DFT results

With DFT (PBEsol), we obtain for FePt3Cu2 (010) (Cmmm) (17.5 Å thick film) a surface energy per unit area of 2.3 J m-2.
Calculations on InGaBSb3 (Imm2) with r2SCAN meta-GGA yield an a of 4.177 Å, a unit cell dimension b of 4.186 Å, a lattice parameter c of 18.47 Å, a crystallographic density D_x of 5.766 g/cc, a mean nearest-neighbour distance of 2.543 Å and a shortest interatomic distance of 2.424 Å.
With v2-sregTM, we obtain for P substituting for N (site 3 of 6) in ZrTiN2 (P4mm) (1 in 24) a density of states within about 0.4 eV of the Fermi energy of 0.411 states/eV per atom.
With DFT (PBEsol), we obtain for the (10-10) surface of Mg3La3Pd2In (P-62m) (6.5 Å film) a surface energy per unit area of 1.1 J m-2.
With DFT-LDA, we obtain for Pt_Rh in RhZn7 (Fm-3m) (substituted fraction x = 1/4) a density of states within about 0.4 eV of the Fermi energy of 0.285 states/eV per atom.
With HSE06 hybrid DFT, we obtain for the (101) surface of Sc5PtAu4 (P4/mmm) (6.6 Å film) a density of states within about 0.2 eV of the Fermi energy of 0.473 states/eV per atom.
With DFT-LDA, we obtain for HfPd2Ag (110) (P4/mmm) (7.2 Å thick film) a work function Φ of 4.5 eV.
Calculations on Mg2GeO4 (Fddd) with r2SCAN+D3(BJ)-ATM yield a CBM effective mass of 0.35 m_e.